First-principles data

compound & space group & functional & remark & volume per atom [Å^3/atom] \\
\hline
Ga$_4$WMoSb$_2$O$_{16}$ & Immm & r2SCAN & doubtful: the cells may be in different spin or electronic states, so their differences needn't come from the stated change & 10.8 \\